Simulation summary

1. CrSi2-type TaGe2, Mn in dilute solid solution: r2SCAN ΔH_sol(Mn on Ta site) 0.66 eV, heat of solution of manganese on the tantalum sublattice at the solubility limit 1.00 eV, ΔV per Mn-for-Ta substitution -0.8 Å3, solute–vacancy binding energy of Mn substituting for Ta 0.30 eV